Computed values

- BeCdHgSe3 (P3m1), (11-20) surface, slab thickness = 8.1 Å: r²SCAN surface formation energy 0.2 J/m^2
- SrIn2SbP (P63mc), (11-20) surface, slab thickness = 6.6 Å: GGA-PBE surface formation energy 0.6 J/m^2
- D022-TiGa3 (I4/mmm), (100) surface, slab thickness = 5.6 Å: GGA-PBE (remark: doubtful: it includes the strain energy of another functional's geometry) surface formation energy 1.4 J/m^2
- wurtzite cadmium(II) telluride (P63mc), (10-10) surface, slab thickness = 16.2 Å: PBEsol+D3(BJ) (remark: doubtful: it includes the strain energy of another functional's geometry) surface formation energy 0.4 J/m^2
- hexagonal lanthanum(III) oxide, (0001) surface, slab thickness = 6.2 Å: GGA-PBE surface formation energy 0.6 J/m^2
- lanthanum copper oxytelluride (P4/nmm), (100) surface, slab thickness = 10.3 Å: GGA-PBEsol surface formation energy 0.7 J/m^2
- AuZn (P63/mmc), (11-20) surface, slab thickness = 8.1 Å: GGA-PBE surface formation energy 0.6 J/m^2
- mattagamite (cobalt ditelluride), (001) surface, slab thickness = 9.8 Å: MACE-MPA-0 (machine-learned potential) surface formation energy 0.6 J/m^2
- antifluorite lithium sulphide (Fm-3m), (110) surface, slab thickness = 6.0 Å: GGA-PBE surface formation energy 0.5 J/m^2
- nickel disulphide (Pnma), (001) surface, slab thickness = 5.5 Å: PET-OMat-S (machine-learned potential) surface formation energy 0.3 J/m^2
- SrCaSi (Pnma), (001) surface, slab thickness = 4.5 Å: PET-OMat-S (machine-learned potential) surface formation energy 0.4 J/m^2
- high-temperature clinoenstatite (magnesium metasilicate), (001) surface, slab thickness = 9.9 Å: rigid-ion Morse (force field) surface formation energy 1.5 J/m^2